NiHfBr6 [P-31c, trigonal] by r²SCAN+rVV10 -> energy per unit area required to peel a layer from the bulk 13.0 meV Å⁻², exfoliation energy E_exf (dispersion term omitted) 2.22 meV Å⁻²
2H-VS2 [P63/mmc, hexagonal], orbitals: S V by r²SCAN+rVV10 -> energy per unit area required to peel a layer from the bulk 21.7 meV Å⁻², S s contribution to the monolayer valence band maximum 1 %, S p contribution to the monolayer valence band maximum 23 %, V s contribution to the monolayer valence band maximum 0.00 %, V-d weight at the VBM (freestanding layer) 74 %, S s-orbital character of the CBM in the freestanding monolayer 0.00 %